First-principles data

compound	symmetry	system	method	remark	result
alpha-quartz SiO2	P3221	Zr on Si's site next to a vacancy of O, charge -1, spin 1/2, about C1 symmetry, nucleus: Si with 3 O at 1.68 Å, 2.66 Å from the atom with the most spin	DFT-HSE06	-	spin density integrated over the atom's Voronoi cell 0.120 electrons; PAW-sphere s spin population of the atom -0.008 electrons; Np↑ − Np↓ in the atom's PAW sphere 0.009 electrons; d-projected spin magnetization within the atom's PAW sphere 0.012 electrons
diamond cubic silicon	Fd-3m	carbon–carbon defect pair (C_Si–C_i), charge 0, spin 1, about D2d symmetry, nucleus: Si with 4 Si at 2.35 Å, 3.43 Å from the atom with the most spin, mean of 8 alike	r²SCAN on HSE06 geometries	-	spin density integrated over the atom's Voronoi cell 0.040 electrons
monoclinic HfO2	P21/c	F on O's site next to interstitial H, charge -1, spin 1/2, on the O site with 3 Hf at a mean 2.08 Å, about C1 symmetry, nucleus: Hf with 7 O at 2.07 to 2.30 Å, 3.25 Å from the atom with the most spin	r²SCAN on HSE06 geometries	this charge is never the stable one	spin density integrated over the atom's Voronoi cell 0.194 electrons
4H-silicon carbide	-	oxygen–oxygen defect pair (O_i–O_i), 4H polytype, charge -1, spin 1/2, about C1 symmetry, nucleus: Si with 1 O at 1.81 Å and 4 C at 1.90 to 2.00 Å, 2.0 Å from the atom with the most spin	PBEsol on HSE06 geometries	this charge is never the stable one	spin density integrated over the atom's Voronoi cell 0.013 electrons